With RPBE, we obtain for ZnS (space group F-43m) (fully relaxed (111)[11-2] shear deformation) (remark: the same calculation in r2SCAN missed its lab check; another distortion may set in much earlier) a theoretical shear strength at the first true-stress peak of 5.70 GPa.
With r²SCAN, we obtain for NbAl3 (space group I4/mmm) (D0₂₂, ideal shear in the (110)[1-10] system, relaxed (other stresses zero)) (remark: this method missed its lab check; in r2SCAN an instability sets in before the peak) a theoretical shear strength at the first true-stress peak of 12.8 GPa and a theoretical shear strength normalised by the shear modulus of 0.154.
Calculations on Ge3N4 (space group P63/m) (β-Si3N4-type structure, in shear on (0001) along [-12-10], other stresses relaxed) with GGA-PBEsol (remark: the same calculation in r2SCAN missed its lab check) yield a theoretical shear strength at the first true-stress peak of 12.8 GPa.
Calculations on BeTe (space group F-43m) (in shear on (111) along [-1-12], other stresses relaxed) with GGA-PBEsol (remark: the same calculation in r2SCAN missed its lab check) yield a theoretical shear strength at the first true-stress peak of 11.0 GPa.
Calculations on MoSi2 (space group P6222) (C40-type structure, fully relaxed shear deformation in the (0001)[01-10] system) with GGA-PBEsol (remark: the same calculation in r2SCAN missed its lab check; treated as a metal, though r2SCAN gives it a small gap) yield a theoretical shear strength at the first true-stress peak of 25.1 GPa.
With r²SCAN, we obtain for an ordered alloy formed by replacing 1 out of every 4 Ga atoms with Sc in GaN (space group P63mc) (WZ, Ga3ScN4 cell, P3m1, net charge 0, full Sc (0001) planes, pure shear on the (10-10)[-12-10] slip system, other σ_ij relaxed) (remark: not checked against measurements; a metastable form, as the cell has a lower one with no load; earlier instabilities weren't tested) a theoretical shear strength at the first true-stress peak of 13.7 GPa, an engineering shear strain at peak shear stress of 23.1 % and a solute-induced relative change in the ideal shear strength (ISS) of the host of -33.6 %.
With r²SCAN, we obtain for GaSb (space group F-43m) (in shear on (110) along [1-10], other stresses relaxed) (remark: this method missed its lab check) a theoretical shear strength at the first true-stress peak of 4.56 GPa and a theoretical shear strength normalised by the shear modulus of 0.186.
Calculations on SiC (space group P63mc) (6H, relaxed (pure) shear in the (0001)[1-100] system) with HSE06 on r²SCAN geometries (remark: the same calculation in r2SCAN missed its lab check) yield an ideal shear strength (estimated at the r2SCAN peak strain) of 32.2 GPa.
Calculations on Ni (space group Fm-3m) (fully relaxed (111)[-1-12] shear deformation) with r²SCAN (remark: the same calculation in PBEsol missed its lab check; in PBEsol an instability sets in before the peak) yield a theoretical shear strength at the first true-stress peak of 19.5 GPa.